[r2SCAN] InGaZnO4 in the amorphous state, hydroxyl's O at interstitial H (charge +1) (remark: such values missed their lab check; a learned potential made the glass; some sites aren't minima in HSE06; some sites include a lasting rearrangement of the glass): size of the quadrupole coupling C_Q of ¹⁷O (mean over the 12 sites where it's bonded to 1 In and 2 Zn) = 5.18 MHz
[HSE06 on r2SCAN geometries] In-Ga-Zn oxide (amorphous, 2:1:2 metal atomic ratio), O atom (of those within 4 Å) whose 1s level changes most at an O vacancy holding one H (charge -1; with two electrons trapped on metals) (remark: such values missed their lab check; a learned potential made the glass; most sites may ionize in a larger cell; some sites aren't minima in HSE06; some sites include a lasting rearrangement of the glass; most sites are probably less stable than at charge +1): size of the quadrupole coupling C_Q of ¹⁷O (mean over 25 sites) = 3.65 MHz, size of the quadrupole coupling C_Q of ¹⁷O (lowest of 25 sites) = 1.54 MHz, size of the quadrupole coupling C_Q of ¹⁷O (highest of 25 sites) = 6.51 MHz, scatter (1σ) of the size of the quadrupole coupling C_Q of ¹⁷O (over 25 sites) = 1.22 MHz, size of the quadrupole coupling C_Q of ¹⁷O (mean over the 3 sites where it's bonded to 3 In and 1 Zn) = 2.18 MHz, size of the quadrupole coupling C_Q of ¹⁷O (mean over the 3 sites where it's bonded to 1 In, 1 Ga and 1 Zn) = 4.65 MHz